## BaRh2Ir2Si4 in C2/m
SCAN results
cell volume per atom: 17 A^3/atom

## SrSn2Bi2 in R-3m
r²SCAN results
cell volume per atom: 34 A^3/atom